Calculated properties

Calculations on Ba2Au4ZnGaIn2 [No. 21] (+2% (001) biaxial strain) with optB88-vdW yield a volume of 26.0 Å³ per atom.

With SOGGA, we obtain for Ta3Ru4Al [Cmmm] a volume of 14.8 Å³ per atom.

Calculations on NaSrCO3F [No. 187] with r2SCAN yield a volume of 15.4 Å³ per atom.

Calculations on rock-salt BaO [Fm-3m] (+1.6% uniaxial strain along [001]) with rigid-ion Morse (force field) yield a volume of 21.1 Å³ per atom.